DFT results

[r2SCAN] a-InGaZnO4 (cooling rate 3 K/ps), O atom (bonded to 2 In and 1 Zn at 1.96 to 2.07 Å), defect-free, quenched sample 4 (remark: such values missed their lab check; a learned potential made the glass): C_Q (e²qQ/h) of ¹⁷O = 4.33 MHz, asymmetry parameter of the nuclear quadrupole interaction = 0.82